DFT results

Crystal; Symmetry; Case; Method; Remark; Result
Ba2Ir3Pt; C2/m; -; PET-OMat-S (machine-learned potential); -; atomic volume 21.2 Å³/atom
Nb4Al; Fmmm; +1.5% uniaxial strain along [001]; SCAN+rVV10; -; D(E) averaged from about 0.2 eV below to about 0.2 eV above EF 0.934 states/eV per atom
Ba5V5O14; P-3m1; +1.5% biaxial strain in the (0001) plane; DFT-HSE06; doubtful; total magnetic moment per atom 0.21 μB/atom
B13C2; R-3m; -; BLYP; -; atomic volume 7.6 Å³/atom
Ti6Cd2P; P-62m; -; PET-OMat-S (machine-learned potential); -; "elastic constant C44 37.96 GPa; VRH Poisson's ratio 0.357; longitudinal wave speed cL in a polycrystal 5.020 km/s; aggregate shear-wave velocity VS 2.369 km/s; elastic Debye temperature θD 305.1 K"
PbH3Br; Cmc21; -; rVV10; -; atomic volume 18.9 Å³/atom
CrCu2ZnN; P4/mmm; -; DFT-r2SCAN; doubtful; element-resolved orbital moment for the most magnetic element -0.016 μ_B
MoGa; Pm-3m; -; vdW-DF-C09; -; calculated band gap 0.00 eV